According to hybrid DFT (HSE06), the (100) face of Cs2PbCl2Br2 (I4/mmm) (film thickness 8.4 Å) has an ionization potential of 5.88 eV.